According to r2SCAN+U, SrCuNi2F8 [Cmmm, #65] has a Cu quadrupolar coupling magnitude of 143 MHz, a max. NQR freq. (Cu) of 71.4 MHz, a principal component of the electric field gradient at the nickel site of -1.07 ×10²¹ V/m², a nickel electric field gradient (EFG) asymmetry parameter of 0.17, a Ni quadrupolar coupling magnitude of 4.17 MHz and a max. NQR freq. (Ni) of 2.10 MHz.
According to r2SCAN, VCo3Ni4 [I4/mmm] has a Ni quadrupolar coupling magnitude of 5.01 MHz and a max. NQR freq. (Ni) of 2.85 MHz.
According to r2SCAN+rVV10, BaIn6Br8 [P-3, #147] has an In quadrupolar coupling magnitude of 112 MHz and a max. NQR freq. (In) of 18.7 MHz.
At the r2SCAN level, Ca2ZnP2 [P63/mmc, #194] shows a Zn quadrupolar coupling magnitude of 29.0 MHz and a max. NQR freq. (Zn) of 8.71 MHz.